Calculated properties

Formula, Space group, System, Method, no. of unpaired electrons for defect charge +1, no. of unpaired electrons for defect charge 0, no. of unpaired electrons for defect charge -1
NdBi2O4Br, P4/mmm, Pb on Bi's site, r²SCAN with HSE06 band edges, 0.00, 1, 0.00